Computed values

r2SCAN gives an In atom (bonded to 6 O; 2.76 Å from the defect) at an O vacancy (charge 0; the missing O was bonded to 3 In and 1 Ga; nearest metals In at 1.5 Å, In at 2.1 Å, Ga at 2.5 Å, In at 2.8 Å and Ga at 3.5 Å) in am-InGaZnO4 (remark: such values missed their lab check, which had only other elements; a learned potential made the glass) a quadrupole coupling C_Q of ¹¹⁵In of 237 MHz and a field-gradient asymmetry η of 0.75.